Relaxed structures from a DFT study of SiH4 adsorbed on Si-terminated Mo3Si(110) precovered with 8.9 Cl per nm²

They can include metastable forms and reference structures, such as a clean host or a free molecule. Learned potentials proposed many of the starting structures, and made any amorphous part.

A slab (Cl12H4Mo48Si25), relaxed in rev-vdW-DF2 with the first 32 atoms held:
89
Lattice="11.9807 0 0 -3.9936 11.2955 0 0 0 27.5" pbc="T T F"
Si 5.99 0 6
Si 9.984 1.412 6
Si 1.997 2.824 6
Si 5.99 4.236 6
Si -1.997 5.648 6
Si 1.997 7.06 6
Si 5.99 8.472 6
Si -1.997 9.884 6
Mo 0.499 0.706 6.865
Mo 3.494 0.706 6.865
Mo -0.499 3.53 6.865
Mo 8.486 3.53 6.865
Mo 4.493 6.354 6.865
Mo 7.488 6.354 6.865
Mo 0.499 9.178 6.865
Mo 3.494 9.178 6.865
Mo 7.987 0.706 7.729
Mo 5.99 2.118 7.729
Mo 3.994 3.53 7.729
Mo 1.997 4.942 7.729
Mo 0 6.354 7.729
Mo -1.997 7.766 7.729
Mo 7.987 9.178 7.729
Mo 5.99 10.589 7.729
Mo 1.498 2.118 8.594
Mo 10.483 2.118 8.594
Mo 6.489 4.942 8.594
Mo 9.485 4.942 8.594
Mo 2.496 7.766 8.594
Mo 5.491 7.766 8.594
Mo -1.498 10.589 8.594
Mo 1.498 10.589 8.594
Si 4.005 1.437 9.417
Si 7.964 2.836 9.448
Si 0.01 4.24 9.447
Si 4.016 5.626 9.405
Si 7.999 7.086 9.417
Si -0.023 8.484 9.449
Si 4.004 9.887 9.447
Si -3.971 11.274 9.406
Mo 9.439 0.665 10.313
Mo 6.529 0.758 10.333
Mo 2.56 3.615 10.343
Mo 1.451 6.313 10.312
Mo -1.458 6.406 10.333
Mo 6.554 9.263 10.344
Mo 5.444 3.451 10.443
Mo -2.542 9.1 10.444
Mo 2.016 0.729 11.087
Mo -0.034 2.107 11.083
Mo 9.982 3.526 11.133
Mo 8.028 4.973 11.127
Mo 6.01 6.377 11.086
Mo 3.959 7.755 11.083
Mo 1.995 9.173 11.133
Mo 0.041 10.62 11.127
Mo 7.607 2.18 12.05
Mo 0.436 4.9 12.037
Mo 3.604 5.201 12.008
Mo 4.431 10.546 12.036
Mo 7.599 10.849 12.01
Mo -0.382 7.825 12.053
Mo 4.303 1.86 12.155
Mo 8.298 7.509 12.155
Si 1.922 2.798 12.637
Si 5.915 8.444 12.637
Si 6.064 4.328 12.751
Si -1.942 5.594 12.843
Si -1.922 9.976 12.754
Si 2.052 11.242 12.842
Si 9.963 1.407 12.86
Si 1.977 7.055 12.86
Cl 7.171 3.196 14.332
Cl 4.654 5.191 14.304
Cl -0.814 8.855 14.338
Cl -3.33 10.844 14.308
Cl 1.143 3.705 14.405
Cl 5.14 9.35 14.405
Cl 4.054 1.962 14.491
Cl 8.051 7.614 14.488
Cl 10.15 1.669 14.938
Cl 10.081 5.2 14.9
Cl 2.172 7.316 14.938
Cl 2.107 10.857 14.9
H 6.816 5.728 16.739
H 5.705 3.662 17.377
H 8.129 3.836 17.526
Si 6.844 4.575 17.684
H 6.72 5.074 19.081

A slab (Cl12H4Mo48Si25), relaxed in rev-vdW-DF2 with the first 32 atoms held:
89
Lattice="11.9807 0 0 -3.9936 11.2955 0 0 0 27.5" pbc="T T F"
Si 5.99 0 6
Si 9.984 1.412 6
Si 1.997 2.824 6
Si 5.99 4.236 6
Si -1.997 5.648 6
Si 1.997 7.06 6
Si 5.99 8.472 6
Si -1.997 9.884 6
Mo 0.499 0.706 6.865
Mo 3.494 0.706 6.865
Mo -0.499 3.53 6.865
Mo 8.486 3.53 6.865
Mo 4.493 6.354 6.865
Mo 7.488 6.354 6.865
Mo 0.499 9.178 6.865
Mo 3.494 9.178 6.865
Mo 7.987 0.706 7.729
Mo 5.99 2.118 7.729
Mo 3.994 3.53 7.729
Mo 1.997 4.942 7.729
Mo 0 6.354 7.729
Mo -1.997 7.766 7.729
Mo 7.987 9.178 7.729
Mo 5.99 10.589 7.729
Mo 1.498 2.118 8.594
Mo 10.483 2.118 8.594
Mo 6.489 4.942 8.594
Mo 9.485 4.942 8.594
Mo 2.496 7.766 8.594
Mo 5.491 7.766 8.594
Mo -1.498 10.589 8.594
Mo 1.498 10.589 8.594
Si 11.966 0.029 9.413
Si 4.012 1.437 9.42
Si 0.013 4.265 9.42
Si 3.997 5.665 9.446
Si 0.023 8.457 9.43
Si 4.02 9.908 9.42
Si 8.004 2.835 9.469
Si 7.997 7.067 9.465
Mo 6.533 0.756 10.313
Mo 2.541 3.599 10.312
Mo -1.443 6.423 10.322
Mo -2.529 9.134 10.306
Mo 6.563 9.273 10.289
Mo 9.432 0.652 10.431
Mo 5.484 3.502 10.409
Mo 1.472 6.283 10.436
Mo 1.992 0.688 11.071
Mo 0.033 2.157 11.091
Mo 10.004 3.591 11.132
Mo 6.009 6.4 11.108
Mo 4.028 7.806 11.101
Mo 2.02 9.224 11.11
Mo -0.004 10.573 11.093
Mo 8.043 4.986 11.159
Mo 4.369 1.941 11.989
Mo 7.463 2.229 12.045
Mo 3.661 4.961 12.008
Mo -0.446 7.913 12.018
Mo 7.649 10.732 12.017
Mo 0.368 4.691 12.155
Mo 8.462 7.77 12.194
Mo 4.315 10.376 12.16
Si 6.016 8.525 12.649
Si 10.024 1.543 12.748
Si 2.01 2.744 12.727
Si 2.074 7.158 12.747
Si -1.956 5.716 12.841
Si -1.967 9.917 12.828
Si 1.915 11.291 12.8
Cl 6.786 5.5 13.29
Si 5.615 3.58 13.354
H 8.963 7.809 13.907
Cl 11.323 0.605 14.287
Cl 8.591 2.243 14.324
Cl 3.402 6.152 14.273
Cl 0.689 7.887 14.321
H 5.796 8.157 14.284
Cl 0.536 4.606 14.481
Cl 4.409 10.277 14.516
Si 7.44 8.171 14.598
Cl 2.536 2.132 14.661
Cl 5.423 0.007 14.832
Cl 9.601 5.445 14.905
Cl -1.731 10.117 14.924
H 7.526 9.467 15.296
Cl 5.605 3.583 15.453
H 7.314 7.037 15.549

A slab (Cl12H4Mo48Si25), relaxed in rev-vdW-DF2 with the first 32 atoms held:
89
Lattice="11.9807 0 0 -3.9936 11.2955 0 0 0 27.5" pbc="T T F"
Si 5.99 0 6
Si 9.984 1.412 6
Si 1.997 2.824 6
Si 5.99 4.236 6
Si -1.997 5.648 6
Si 1.997 7.06 6
Si 5.99 8.472 6
Si -1.997 9.884 6
Mo 0.499 0.706 6.865
Mo 3.494 0.706 6.865
Mo -0.499 3.53 6.865
Mo 8.486 3.53 6.865
Mo 4.493 6.354 6.865
Mo 7.488 6.354 6.865
Mo 0.499 9.178 6.865
Mo 3.494 9.178 6.865
Mo 7.987 0.706 7.729
Mo 5.99 2.118 7.729
Mo 3.994 3.53 7.729
Mo 1.997 4.942 7.729
Mo 0 6.354 7.729
Mo -1.997 7.766 7.729
Mo 7.987 9.178 7.729
Mo 5.99 10.589 7.729
Mo 1.498 2.118 8.594
Mo 10.483 2.118 8.594
Mo 6.489 4.942 8.594
Mo 9.485 4.942 8.594
Mo 2.496 7.766 8.594
Mo 5.491 7.766 8.594
Mo -1.498 10.589 8.594
Mo 1.498 10.589 8.594
Si 4.005 1.437 9.417
Si 7.964 2.836 9.448
Si 0.01 4.24 9.447
Si 4.016 5.626 9.405
Si 7.999 7.086 9.417
Si -0.023 8.484 9.449
Si 4.004 9.887 9.447
Si -3.971 11.274 9.405
Mo 9.439 0.665 10.313
Mo 6.529 0.758 10.333
Mo 2.56 3.615 10.343
Mo 1.451 6.313 10.312
Mo -1.458 6.406 10.333
Mo 6.554 9.263 10.344
Mo 5.444 3.451 10.443
Mo -2.542 9.1 10.444
Mo 2.016 0.729 11.087
Mo -0.034 2.107 11.083
Mo 9.982 3.525 11.133
Mo 8.028 4.973 11.127
Mo 6.01 6.377 11.086
Mo 3.959 7.755 11.083
Mo 1.995 9.173 11.133
Mo 0.041 10.62 11.127
Mo 7.607 2.18 12.05
Mo 0.437 4.9 12.037
Mo 3.604 5.201 12.008
Mo 4.431 10.546 12.036
Mo 7.599 10.849 12.01
Mo -0.382 7.825 12.053
Mo 4.302 1.86 12.155
Mo 8.298 7.508 12.155
Si 1.922 2.798 12.637
Si 5.915 8.444 12.636
Si 6.063 4.328 12.751
Si -1.942 5.594 12.843
Si -1.922 9.976 12.754
Si 2.052 11.242 12.842
Si 9.963 1.407 12.86
Si 1.976 7.055 12.86
Cl 7.17 3.197 14.332
Cl 4.652 5.189 14.304
Cl -0.814 8.856 14.338
Cl -3.33 10.844 14.308
Cl 1.143 3.704 14.405
Cl 5.141 9.35 14.405
Cl 4.053 1.962 14.491
Cl 8.051 7.614 14.488
Cl 10.15 1.669 14.938
Cl 10.082 5.2 14.9
Cl 2.173 7.316 14.938
Cl 2.108 10.858 14.9
H 6.814 5.727 16.732
H 5.672 3.678 17.368
H 8.095 3.823 17.538
Si 6.818 4.578 17.682
H 6.687 5.085 19.076

A slab (Cl12H4Mo48Si25), relaxed in rev-vdW-DF2 with the first 32 atoms held:
89
Lattice="11.9807 0 0 -3.9936 11.2955 0 0 0 27.5" pbc="T T F"
Si 5.99 0 6
Si 9.984 1.412 6
Si 1.997 2.824 6
Si 5.99 4.236 6
Si -1.997 5.648 6
Si 1.997 7.06 6
Si 5.99 8.472 6
Si -1.997 9.884 6
Mo 0.499 0.706 6.865
Mo 3.494 0.706 6.865
Mo -0.499 3.53 6.865
Mo 8.486 3.53 6.865
Mo 4.493 6.354 6.865
Mo 7.488 6.354 6.865
Mo 0.499 9.178 6.865
Mo 3.494 9.178 6.865
Mo 7.987 0.706 7.729
Mo 5.99 2.118 7.729
Mo 3.994 3.53 7.729
Mo 1.997 4.942 7.729
Mo 0 6.354 7.729
Mo -1.997 7.766 7.729
Mo 7.987 9.178 7.729
Mo 5.99 10.589 7.729
Mo 1.498 2.118 8.594
Mo 10.483 2.118 8.594
Mo 6.489 4.942 8.594
Mo 9.485 4.942 8.594
Mo 2.496 7.766 8.594
Mo 5.491 7.766 8.594
Mo -1.498 10.589 8.594
Mo 1.498 10.589 8.594
Si 7.98 2.804 9.415
Si 0.007 4.254 9.41
Si 3.993 5.635 9.401
Si 8.004 7.083 9.441
Si 3.964 9.893 9.447
Si 7.984 11.281 9.415
Si 3.999 1.399 9.486
Si 0.002 8.487 9.468
Mo 9.395 0.62 10.339
Mo 1.435 6.298 10.307
Mo -1.454 6.43 10.336
Mo -2.536 9.138 10.329
Mo 6.541 9.237 10.293
Mo 6.505 0.797 10.4
Mo 5.463 3.432 10.358
Mo 2.574 3.582 10.35
Mo -0.025 2.102 10.996
Mo 9.989 3.547 11.086
Mo 8.001 4.972 11.096
Mo 5.986 6.338 11.077
Mo 3.978 7.746 11.12
Mo 2.007 0.72 11.167
Mo 2.005 9.113 11.166
Mo -0.027 10.589 11.207
Mo 0.342 4.823 12.009
Mo 3.628 5.052 12.028
Mo 7.573 10.703 12.019
Mo 7.751 2.408 12.179
Mo 8.41 7.684 12.186
Mo -0.455 7.823 12.182
Mo 4.382 10.372 12.151
Mo 4.376 2.16 12.276
Si 10.069 1.45 12.635
Si 1.735 2.789 12.701
Si 5.987 8.421 12.674
Si 6.219 0.324 12.806
Si 6.14 4.356 12.77
Si 9.921 5.609 12.827
Si 2.013 6.882 12.789
Si -2.118 9.926 12.825
Cl 1.112 9.822 13.423
H 8.968 7.59 13.866
Cl 3.415 3.668 14.086
Cl 0.447 3.703 14.327
Cl 11.053 0.597 14.354
H 5.815 8.267 14.361
Cl 5.173 1.241 14.529
Cl 8.088 2.302 14.515
Cl 4.149 10.286 14.545
Cl -0.526 7.617 14.585
Si 7.467 8.091 14.585
Cl 6.086 4.862 14.815
Cl 9.584 5.091 14.833
Cl 2.662 7.072 14.787
Cl -1.796 10.598 14.815
H 7.711 9.381 15.266
H 7.347 6.979 15.554

A slab (Cl12H4Mo48Si25), relaxed in rev-vdW-DF2 with the first 32 atoms held:
89
Lattice="11.9807 0 0 -3.9936 11.2955 0 0 0 27.5" pbc="T T F"
Si 5.99 0 6
Si 9.984 1.412 6
Si 1.997 2.824 6
Si 5.99 4.236 6
Si -1.997 5.648 6
Si 1.997 7.06 6
Si 5.99 8.472 6
Si -1.997 9.884 6
Mo 0.499 0.706 6.865
Mo 3.494 0.706 6.865
Mo -0.499 3.53 6.865
Mo 8.486 3.53 6.865
Mo 4.493 6.354 6.865
Mo 7.488 6.354 6.865
Mo 0.499 9.178 6.865
Mo 3.494 9.178 6.865
Mo 7.987 0.706 7.729
Mo 5.99 2.118 7.729
Mo 3.994 3.53 7.729
Mo 1.997 4.942 7.729
Mo 0 6.354 7.729
Mo -1.997 7.766 7.729
Mo 7.987 9.178 7.729
Mo 5.99 10.589 7.729
Mo 1.498 2.118 8.594
Mo 10.483 2.118 8.594
Mo 6.489 4.942 8.594
Mo 9.485 4.942 8.594
Mo 2.496 7.766 8.594
Mo 5.491 7.766 8.594
Mo -1.498 10.589 8.594
Mo 1.498 10.589 8.594
Si 3.971 1.434 9.405
Si 7.977 2.82 9.447
Si 0.023 4.224 9.448
Si 3.982 5.622 9.417
Si 7.964 7.081 9.405
Si -0.01 8.468 9.447
Si 4.017 9.871 9.449
Si 7.975 11.27 9.417
Mo 6.536 0.747 10.312
Mo 9.445 0.654 10.333
Mo 5.427 3.445 10.343
Mo 1.458 6.302 10.333
Mo -1.451 6.395 10.313
Mo -2.56 9.092 10.344
Mo 2.542 3.608 10.443
Mo 6.536 9.255 10.444
Mo 1.977 0.682 11.086
Mo -0.041 2.087 11.127
Mo 9.986 3.534 11.133
Mo 8.022 4.952 11.083
Mo 5.971 6.33 11.087
Mo 3.953 7.736 11.127
Mo 1.999 9.182 11.133
Mo 0.035 10.6 11.083
Mo 4.383 1.859 12.008
Mo 7.551 2.16 12.037
Mo 0.381 4.88 12.05
Mo 8.376 7.506 12.01
Mo -0.437 7.808 12.037
Mo 4.375 10.53 12.053
Mo 3.685 5.2 12.156
Mo 7.677 10.847 12.155
Si 6.065 4.262 12.637
Si -1.922 9.911 12.637
Si 9.928 1.466 12.843
Si 1.923 2.731 12.751
Si 1.942 7.114 12.842
Si 5.916 8.38 12.754
Si 6.011 0.005 12.86
Si -1.976 5.652 12.86
Cl 3.334 1.869 14.304
Cl 0.816 3.863 14.332
Cl 7.324 7.512 14.308
Cl 4.808 9.5 14.338
Cl 6.844 3.355 14.404
Cl -1.146 9.005 14.405
Cl 3.933 5.097 14.491
Cl 7.924 10.742 14.488
Cl 9.885 1.86 14.9
Cl 9.818 5.391 14.938
Cl 1.887 7.498 14.9
Cl 1.821 11.039 14.938
H 1.162 1.341 16.74
H 2.292 3.395 17.383
H -0.132 3.242 17.531
Si 1.145 2.492 17.688
H 1.264 1.988 19.085

A slab (Cl12Mo48Si24), relaxed in rev-vdW-DF2 with the first 32 atoms held:
84
Lattice="11.9807 0 0 -3.9936 11.2955 0 0 0 27.5" pbc="T T F"
Si 5.99 0 6
Si 9.984 1.412 6
Si 1.997 2.824 6
Si 5.99 4.236 6
Si -1.997 5.648 6
Si 1.997 7.06 6
Si 5.99 8.472 6
Si -1.997 9.884 6
Mo 0.499 0.706 6.865
Mo 3.494 0.706 6.865
Mo -0.499 3.53 6.865
Mo 8.486 3.53 6.865
Mo 4.493 6.354 6.865
Mo 7.488 6.354 6.865
Mo 0.499 9.178 6.865
Mo 3.494 9.178 6.865
Mo 7.987 0.706 7.729
Mo 5.99 2.118 7.729
Mo 3.994 3.53 7.729
Mo 1.997 4.942 7.729
Mo 0 6.354 7.729
Mo -1.997 7.766 7.729
Mo 7.987 9.178 7.729
Mo 5.99 10.589 7.729
Mo 1.498 2.118 8.594
Mo 10.483 2.118 8.594
Mo 6.489 4.942 8.594
Mo 9.485 4.942 8.594
Mo 2.496 7.766 8.594
Mo 5.491 7.766 8.594
Mo -1.498 10.589 8.594
Mo 1.498 10.589 8.594
Si 4.005 1.438 9.417
Si 7.964 2.836 9.448
Si 0.01 4.24 9.447
Si 4.016 5.626 9.405
Si 7.999 7.085 9.417
Si -0.023 8.484 9.448
Si 4.004 9.887 9.447
Si -3.971 11.274 9.405
Mo 9.438 0.665 10.313
Mo 6.529 0.758 10.334
Mo 2.56 3.615 10.344
Mo 1.451 6.313 10.312
Mo -1.458 6.406 10.334
Mo 6.554 9.263 10.344
Mo 5.445 3.451 10.443
Mo -2.542 9.099 10.444
Mo 2.016 0.73 11.086
Mo -0.035 2.107 11.082
Mo 9.982 3.525 11.133
Mo 8.027 4.972 11.127
Mo 6.01 6.376 11.086
Mo 3.959 7.755 11.082
Mo 1.995 9.174 11.133
Mo 0.041 10.62 11.127
Mo 0.436 4.9 12.036
Mo 3.605 5.201 12.009
Mo 4.43 10.547 12.037
Mo 7.6 10.849 12.009
Mo 7.606 2.179 12.052
Mo -0.382 7.827 12.052
Mo 4.303 1.861 12.155
Mo 8.297 7.507 12.155
Si 1.922 2.798 12.636
Si 5.916 8.444 12.636
Si 6.064 4.326 12.753
Si -1.942 5.593 12.842
Si -1.922 9.976 12.754
Si 2.052 11.242 12.842
Si 9.963 1.408 12.859
Si 1.976 7.056 12.859
Cl 7.17 3.203 14.338
Cl 4.657 5.193 14.307
Cl -0.816 8.852 14.337
Cl -3.331 10.841 14.308
Cl 1.143 3.707 14.403
Cl 5.137 9.357 14.401
Cl 4.049 1.96 14.49
Cl 8.044 7.609 14.489
Cl 10.158 1.669 14.936
Cl 10.088 5.204 14.899
Cl 2.17 7.316 14.936
Cl 2.1 10.853 14.899
